Simulation summary

We ran r2SCAN meta-GGA on Ti3Ru in P4/mmm and found that its lattice parameter a is 3.061 Å and its cell length c is 6.732 Å.
When neutral hydrogen at an interstitial site (H_i) in Ta2W4Mo in R-3m (28-atom cell, chemical potentials of the pure elements) is calculated with HSE06 hybrid DFT (remark: doubtful: it includes the strain energy of another functional's geometry), the formation energy E_f is 0.06 eV.